Calculated properties

According to PET-OMat-S (machine-learned potential), FeCoB in Ima2 (under biaxial strain of +1.5% in the (001) plane) has an energy relative to the unstrained cell of 5.206 meV/atom and a mean in-plane stress, positive in tension of 6.082 GPa. According to r²SCAN, Cd$_4$SSe$_2$Te in P3m1 (under biaxial strain of -1% in the (0001) plane) has an energy relative to the unstrained cell of 1.760 meV/atom and a mean in-plane stress, positive in tension of -0.829 GPa. At the MACE-MPA-0 (machine-learned potential) level, BaSrTi$_2$O$_6$ in Imm2 (under biaxial strain of +0.75% in the (001) plane) shows an energy relative to the unstrained cell of 1.446 meV/atom and a mean in-plane stress, positive in tension of 2.355 GPa. According to r²SCAN, Cd$_2$STe in Cm (under biaxial strain of +2% in the (010) plane) has an energy relative to the unstrained cell of 5.238 meV/atom and a mean in-plane stress, positive in tension of 1.529 GPa. According to PET-OMAD-S (machine-learned potential), Ti$_2$PdZn in P4/mmm (under biaxial strain of -3% in the (001) plane) has an energy relative to the unstrained cell of 3.199 meV/atom and a mean in-plane stress, positive in tension of -0.919 GPa. At the PET-OMAD-S (machine-learned potential) level, Ta3WC2N2 in Cm (+2.4% biaxial strain in the (100) plane) shows an energy relative to the unstrained cell of 24.12 meV/atom and a mean in-plane stress, positive in tension of 14.31 GPa. According to r²SCAN, In$_4$Ga$_3$P$_6$As in Cm (+2.25% [010]/[100] shear strain) has an energy relative to the unstrained cell of 1.931 meV/atom and a shear stress of 1.162 GPa. At the CHGNet 0.3.0+D3(BJ) (machine-learned potential) level, Ba$_2$YGaTe$_5$ in Cmc2$_1$ (-1.2% axial strain in the [001] direction) shows an energy relative to the unstrained cell of 0.157 meV/atom and a uniaxial stress, positive in tension of -0.125 GPa. According to PBE+D3(BJ), Ga$_4$TeSe$_2$S in P3m1 (under biaxial strain of -3.6% in the (0001) plane) has an energy relative to the unstrained cell of 23.41 meV/atom and a mean in-plane stress, positive in tension of -4.440 GPa. According to PBEsol, Ga$_2$PAs in Cm (under biaxial strain of +2.4% in the (010) plane) has an energy relative to the unstrained cell of 11.71 meV/atom and a mean in-plane stress, positive in tension of 3.646 GPa. At the PET-OMat-S (machine-learned potential) level, BeFeNi$_2$ in P4/mmm (under biaxial strain of +1.5% in the (001) plane) shows an energy relative to the unstrained cell of 3.149 meV/atom and a mean in-plane stress, positive in tension of 3.209 GPa. At the PET-MAD-S 1.6 (machine-learned potential) level, sphalerite ZnSe (under biaxial strain of -4.5% in the (001) plane) shows an energy relative to the unstrained cell of 25.19 meV/atom and a mean in-plane stress, positive in tension of -4.125 GPa. At the PET-OMAD-S (machine-learned potential) level, YTaAg$_3$Ga$_3$ in P-4m2 (under biaxial strain of +1% in the (110) plane) shows an energy relative to the unstrained cell of 1.808 meV/atom and a mean in-plane stress, positive in tension of 1.579 GPa. At the SevenNet-0 (machine-learned potential) level, Co4HfZrSi4 in C2/m (-3% uniaxial strain along [100]) shows an energy relative to the unstrained cell of 6.107 meV/atom and a uniaxial stress, positive in tension of -4.776 GPa. According to PBE, ZnSiN$_2$ in P2$_1$/c (under biaxial strain of -1.5% in the (001) plane) has an energy relative to the unstrained cell of 5.534 meV/atom and a mean in-plane stress, positive in tension of -4.925 GPa. At the PET-MAD-S 1.6 (machine-learned potential) level, TaPbSe$_2$ in P-6m2 (-1% axial strain in the [11-20] direction) shows an energy relative to the unstrained cell of 0.753 meV/atom and a uniaxial stress, positive in tension of -1.012 GPa. According to PBEsol, LiTaO$_3$ in R-3c (under biaxial strain of +4.5% in the (0001) plane) (remark: doubtful: two programs disagree under PBEsol) has an energy relative to the unstrained cell of 32.21 meV/atom. According to MACE-MPA-0 (machine-learned potential), MnFeCo2Ni4 in Pmm2 (+1.5% biaxial strain in the (001) plane) has an energy relative to the unstrained cell of 3.169 meV/atom and a mean in-plane stress, positive in tension of 2.893 GPa. At the PBEsol level, LiCa3MgB3N6 in R-3m (+2.4% biaxial strain in the (0001) plane) shows an energy relative to the unstrained cell of 8.589 meV/atom and a mean in-plane stress, positive in tension of 4.680 GPa. According to PBEsol, Ag$_2$PbSnTe$_4$ in I-4 (under biaxial strain of -0.8% in the (001) plane) has an energy relative to the unstrained cell of 0.388 meV/atom and a mean in-plane stress, positive in tension of -0.215 GPa. At the MACE-MPA-0+D3(BJ) (machine-learned potential) level, cubic CsO$_4$Cl (+0.5% axial strain in the [110] direction) shows an energy relative to the unstrained cell of 0.018 meV/atom and a uniaxial stress, positive in tension of 0.060 GPa. According to PET-MAD-S 1.6 (machine-learned potential), CuGaSe$_2$ in P4/mmm (+1.5% axial strain in the [001] direction) has an energy relative to the unstrained cell of 1.118 meV/atom and a uniaxial stress, positive in tension of 1.284 GPa. According to PBE, RbKMg$_2$F$_6$ in P4/mmm (under biaxial strain of -2.4% in the (001) plane, other dimensions fixed) has an energy relative to the unstrained cell of 8.398 meV/atom and a mean in-plane stress, positive in tension of -4.281 GPa. According to SevenNet-l3i5 (machine-learned potential), Hf3N4 in I-43d (+0.8% biaxial strain in the (001) plane) has an energy relative to the unstrained cell of 0.548 meV/atom and a mean in-plane stress, positive in tension of 0.722 GPa. According to LDA, a 2D sheet of BiSbSe$_3$ (under an in-plane biaxial strain of -2%) has an energy relative to the unstrained cell of 7.152 meV/atom and a mean in-plane stress, positive in tension of -2.118 N/m. At the WC level, Pb2SSe in Pmm2 (+0.5% uniaxial strain along [010]) (remark: doubtful) shows an energy relative to the unstrained cell of 0.304 meV/atom and a uniaxial stress, positive in tension of 0.694 GPa. According to PET-MAD-S 1.6 (machine-learned potential), AgGaOS in Pmm2 (under biaxial strain of -2.4% in the (010) plane) has an energy relative to the unstrained cell of 10.70 meV/atom and a mean in-plane stress, positive in tension of -4.088 GPa. According to Stillinger-Weber (force field), CdZnS$_2$ in P3m1 (under biaxial strain of -1.2% in the (10-10) plane) has an energy relative to the unstrained cell of 3.071 meV/atom and a mean in-plane stress, positive in tension of -1.896 GPa. According to EAM (force field), FePt$_3$Ni$_2$ in Pmmm (under biaxial strain of +0.5% in the (001) plane) has an energy relative to the unstrained cell of 0.533 meV/atom and a mean in-plane stress, positive in tension of 1.345 GPa. At the MACE-MPA-0 (machine-learned potential) level, Cu$_4$Mn$_4$PAs$_3$ in Amm2 (under biaxial strain of +2% in the (001) plane, other dimensions fixed) (remark: not the ground state) shows an energy relative to the unstrained cell of 3.907 meV/atom and a mean in-plane stress, positive in tension of 2.154 GPa. According to PBE+D3(BJ), In$_4$Te$_2$SeS in P3m1 (under biaxial strain of -3% in the (0001) plane) has an energy relative to the unstrained cell of 12.28 meV/atom and a mean in-plane stress, positive in tension of -2.209 GPa. According to PET-OMAD-S+D3(BJ) (machine-learned potential), Ga$_2$Al$_3$Sb$_5$ in Imm2 (under biaxial strain of -2.25% in the (100) plane, other dimensions fixed) has an energy relative to the unstrained cell of 12.09 meV/atom and a mean in-plane stress, positive in tension of -3.201 GPa.